Calculated properties

Within DFT-LDA, a Si_{B} center in BAl3P2As2 (space group #156) (1 out of 4) (remark: doubtful: it includes the strain energy of another functional's geometry) is found to have a substitution energy of -0.75 eV.
Ru2PtNi(010) surface (space group #12) (8.1 Å thick film) was studied in r2SCAN+rVV10 (remark: doubtful: it includes the strain energy of another functional's geometry), where its surface energy equals 2.98 J/m2.